PET-OMAD-S (machine-learned potential) run on Hf3TiCN3 (space group Pm-3m) finished: polycrystalline longitudinal sound velocity = 6.274 km s⁻¹, transverse sound velocity vt of the polycrystalline aggregate = 3.729 km s⁻¹, θD from the mean sound velocity = 550.1 K
PET-OMat-S (machine-learned potential) run on BaSrPdAg (space group F-43m) finished: polycrystalline longitudinal sound velocity = 2.881 km s⁻¹, transverse sound velocity vt of the polycrystalline aggregate = 1.504 km s⁻¹, θD from the mean sound velocity = 160.4 K
GGA-PBEsol run on CrMo2Pt6Zn3 (space group Cmmm) (remark: not the ground state) finished: polycrystalline longitudinal sound velocity = 4.848 km s⁻¹, transverse sound velocity vt of the polycrystalline aggregate = 2.610 km s⁻¹, θD from the mean sound velocity = 358.0 K
GGA-PBEsol run on In3Ga3Sb2AsP3 (space group Cm) finished: polycrystalline longitudinal sound velocity = 4.433 km s⁻¹, transverse sound velocity vt of the polycrystalline aggregate = 2.469 km s⁻¹, θD from the mean sound velocity = 277.3 K
SevenNet-l3i5 (machine-learned potential) run on Mg2Ta2O7 (space group Fd-3m) finished: polycrystalline longitudinal sound velocity = 6.368 km s⁻¹, transverse sound velocity vt of the polycrystalline aggregate = 3.595 km s⁻¹, θD from the mean sound velocity = 515.3 K
PET-OMAD-S (machine-learned potential) run on zincblende MgSe (space group F-43m), at 1 GPa finished: polycrystalline longitudinal sound velocity = 4.372 km s⁻¹, transverse sound velocity vt of the polycrystalline aggregate = 1.818 km s⁻¹, θD from the mean sound velocity = 207.8 K
GGA-PBEsol run on Sr2IrNi2 (space group Immm) finished: polycrystalline longitudinal sound velocity = 3.808 km s⁻¹, transverse sound velocity vt of the polycrystalline aggregate = 2.070 km s⁻¹, θD from the mean sound velocity = 252.9 K
PET-MAD-S 1.6 (machine-learned potential) run on Cs2HgGeCl6 (space group Fm-3m) finished: polycrystalline longitudinal sound velocity = 3.422 km s⁻¹, transverse sound velocity vt of the polycrystalline aggregate = 1.780 km s⁻¹, θD from the mean sound velocity = 191.4 K
MACE-MPA-0+D3(BJ) (machine-learned potential) run on Ba3SiO5 (space group P-43m) finished: polycrystalline longitudinal sound velocity = 4.770 km s⁻¹, transverse sound velocity vt of the polycrystalline aggregate = 2.494 km s⁻¹, θD from the mean sound velocity = 313.0 K
GGA-PBEsol run on Cu3In2GaTe6 (space group Cm) finished: polycrystalline longitudinal sound velocity = 3.530 km s⁻¹, transverse sound velocity vt of the polycrystalline aggregate = 1.750 km s⁻¹, θD from the mean sound velocity = 191.3 K
GGA-PBEsol run on Li2MgGeSe3S (space group P1) finished: polycrystalline longitudinal sound velocity = 3.972 km s⁻¹, transverse sound velocity vt of the polycrystalline aggregate = 1.989 km s⁻¹, θD from the mean sound velocity = 233.1 K
GGA-PBEsol run on InAl2As3 (space group Imm2) finished: polycrystalline longitudinal sound velocity = 5.042 km s⁻¹, transverse sound velocity vt of the polycrystalline aggregate = 2.799 km s⁻¹, θD from the mean sound velocity = 319.6 K
GGA-PBEsol run on W6Pb2GeP3 (space group Cmm2) finished: polycrystalline longitudinal sound velocity = 4.513 km s⁻¹, transverse sound velocity vt of the polycrystalline aggregate = 2.666 km s⁻¹, θD from the mean sound velocity = 345.7 K
GGA-PBEsol run on Rb2MnSnS4 (space group I-42m) finished: polycrystalline longitudinal sound velocity = 3.399 km s⁻¹, transverse sound velocity vt of the polycrystalline aggregate = 1.919 km s⁻¹, θD from the mean sound velocity = 215.2 K
GGA-PBEsol run on BaSrCrTaO6 (space group F-43m) (remark: not the ground state) finished: polycrystalline longitudinal sound velocity = 6.640 km s⁻¹, transverse sound velocity vt of the polycrystalline aggregate = 3.855 km s⁻¹, θD from the mean sound velocity = 549.7 K
GGA-PBEsol run on Zn2Cd4Te5Se (space group Cm) finished: polycrystalline longitudinal sound velocity = 3.405 km s⁻¹, transverse sound velocity vt of the polycrystalline aggregate = 1.691 km s⁻¹, θD from the mean sound velocity = 179.9 K